| crystal | case | theory | remark | Gibbs energy change under standard-state conditions at 25 °C [kJ mol⁻¹] |
|---|---|---|---|---|
| aqueous conversion of [Sr(C4H4O6)(H2O)6] (dodecahedral, singlet, ligand bound by 2 carboxyl O, protonated at alcohol O ×2) to [Sr(C4H4O6)(H2O)5] (dodecahedral, singlet, ligand bound by 2 alcohol OH and 1 carboxyl O, protonated at coordinated alcohol O ×2) | balanced by liquid water; ligand, in any protonation state: L-tartrate | PBE0-D3(BJ)/SMD//B3LYP-D4 with no outer waters | not checked against measurements | -7.3 |
| aqueous conversion of [InI2(H2O)4]⁺ (distorted octahedral, singlet) to [InI2(H2O)5]⁺ (pentagonal bipyramidal, singlet) | balanced by liquid water | ωB97M-V/SMD//B3LYP-D4 with no outer waters | not checked against measurements | 24.4 |
| the aqueous conversion of [Ce(C2H4NO2)2(OH)(H2O)3] (dodecahedral, doublet, ligand bound by 2 amine N and 2 carboxyl O) to [Ce(C2H4NO2)2(OH)(H2O)2] (pentagonal bipyramidal, doublet, ligand bound by 2 amine N and 2 carboxyl O) | balanced by liquid water; ligand, in any protonation state: glycinate | r²SCAN-D4/SMD//B3LYP-D4 with no outer waters | not checked against measurements; Ce's f orbital was held fixed, which can move it by several kJ/mol | -2.0 |
| the aqueous conversion of [Hf(C5H9NO2)(OH)4(H2O)] (octahedral, singlet, ligand bound by 1 carboxyl O, protonated at amine N) to [Hf(C5H8NO2)(OH)3(H2O)] (octahedral, singlet, ligand bound by 1 amine N and 1 carboxyl O) | balanced by liquid water; ligand, in any protonation state: L-prolinate | LC-ωPBE-D3(BJ)/SMD//B3LYP-D4 with no outer waters | not checked against measurements | -16.3 |
| aqueous conversion of [Y(C6H4O2)(OH)(H2O)5] (dodecahedral, singlet, ligand bound by 2 phenolic O) to [Y(C6H4O2)(OH)(H2O)4] (pentagonal bipyramidal, singlet, ligand bound by 2 phenolic O) | balanced by liquid water; ligand, in any protonation state: catecholate | ωB97M-V/SMD//B3LYP-D4 with no outer waters | not checked against measurements | -15.6 |
| aqueous conversion of [La(SO4)2(H2O)7]⁻ (capped square antiprismatic, singlet, ligand bound by 2 sulfuryl O) to [La(SO4)2(H2O)6]⁻ (capped square antiprismatic, singlet, ligand bound by 3 sulfuryl O) | balanced by liquid water; ligand, in any protonation state: sulfate | r²SCAN-D4/SMD//B3LYP-D4 with no outer waters | not checked against measurements | -4.0 |
| aqueous conversion of [Mn(H3SiO4)(OH)(H2O)4] (octahedral, sextet, ligand bound by 1 O, protonated at O ×3) to [Mn(H3SiO4)(OH)(H2O)2] (tetrahedral, sextet, ligand bound by 1 O, protonated at O ×3) | balanced by liquid water; ligand, in any protonation state: silicate | ωB97M-V/SMD//B3LYP-D4 with no outer waters | not checked against measurements | 13.8 |
| aqueous conversion of [Sn(C2H8N2)(OH)]⁺ (distorted trigonal pyramidal, singlet, ligand bound by 2 amine N) to [Sn(C2H8N2)(OH)(H2O)]⁺ (seesaw, singlet, ligand bound by 2 amine N) | balanced by liquid water; ligand, in any protonation state: ethylenediamine | LC-ωPBE-D3(BJ)/SMD//B3LYP-D4 with no outer waters | not checked against measurements | 8.6 |
| aqueous conversion of [VO(C6H5O7)(OH)(H2O)]⁻ (distorted octahedral, singlet, ligand bound by 1 alcohol O and 2 carboxyl O, protonated at carboxyl O) to [VO(C6H6O7)(OH)2]⁻ (trigonal bipyramidal, singlet, ligand bound by 1 alcohol O and 1 carboxyl O, protonated at carboxyl O ×2) | balanced by liquid water; ligand, in any protonation state: citrate | LC-ωPBE-D3(BJ)/SMD//B3LYP-D4 with no outer waters | not checked against measurements | 4.0 |
| aqueous conversion of [Ce(C8H4O4)(H2O)8]⁺ (tricapped trigonal prismatic, doublet, ligand bound by 1 carboxyl O) to [Ce(C8H4O4)(H2O)7]⁺ (square antiprismatic, doublet, ligand bound by 1 carboxyl O) | balanced by liquid water; ligand, in any protonation state: phthalate | ωB97M-V/SMD//B3LYP-D4 with no outer waters | not checked against measurements | -2.5 |
| aqueous conversion of [CoBr2(H2O)4] (octahedral, quartet) to [CoBr2(H2O)2] (tetrahedral, quartet) | balanced by liquid water | ωB97M-V/SMD//B3LYP-D4 with no outer waters | not checked against measurements | 0.9 |
| aqueous conversion of [Cr(C2H8NO)(OH)(H2O)4]³⁺ (octahedral, quartet, ligand bound by 1 alcohol OH, protonated at amine N and coordinated alcohol O) to [Cr(C2H7NO)(H2O)5]³⁺ (octahedral, quartet, ligand bound by 1 alcohol O, protonated at amine N) | balanced by liquid water; ligand, in any protonation state: ethanolamine | LC-ωPBE-D3(BJ)/SMD//B3LYP-D4 with no outer waters | not checked against measurements | -0.6 |
| aqueous conversion of [Al(C2H4NO2)3] (octahedral, singlet, ligand bound by 3 amine N and 3 carboxyl O) to [Al(C2H4NO2)2(C2H5NO2)(OH)] (octahedral, singlet, ligand bound by 2 amine N and 3 carboxyl O, protonated at amine N) | balanced by liquid water; ligand, in any protonation state: glycinate | ωB97M-V/SMD//B3LYP-D4 with no outer waters | not checked against measurements | 27.2 |
| aqueous conversion of [Ge(C6H5O3)(OH)4]⁻ (octahedral, singlet, ligand bound by 1 carbonyl O and 1 phenolic O) to [Ge(C6H5O3)(OH)4]⁻ (trigonal bipyramidal, singlet, ligand bound by 1 phenolic O) | ligand, in any protonation state: maltolate | ωB97M-V/SMD//B3LYP-D4 with no outer waters | not checked against measurements | 8.0 |
| aqueous conversion of [Mn(C6H4O2)(OH)(H2O)2]⁻ (distorted trigonal bipyramidal, sextet, ligand bound by 2 phenolic O) to [Mn(C6H4O2)(OH)(H2O)]⁻ (tetrahedral, sextet, ligand bound by 2 phenolic O) | balanced by liquid water; ligand, in any protonation state: catecholate | r²SCAN-D4/SMD//B3LYP-D4 with no outer waters | not checked against measurements | -1.2 |
| aqueous conversion of [As(H2PO4)2(OH)4]⁻ (octahedral, singlet, ligand bound by 2 phosphoryl O, protonated at phosphoryl O ×4) to [As(HPO4)(H2PO4)(OH)3]⁻ (trigonal bipyramidal, singlet, ligand bound by 2 phosphoryl O, protonated at phosphoryl O ×3) | balanced by liquid water; ligand, in any protonation state: phosphate | ωB97M-V/SMD//B3LYP-D4 with no outer waters | not checked against measurements | 15.6 |